| Compound | Symmetry | Case | Theory | Remark | Maximum zone-center phonon frequency (no LO-TO splitting) [cm^-1] |
|---|---|---|---|---|---|
| YSc₂GaN₄ | Cmmm | (001)-plane biaxial strain: -1.6% | r2SCAN meta-GGA | without LO-TO splitting | 642 |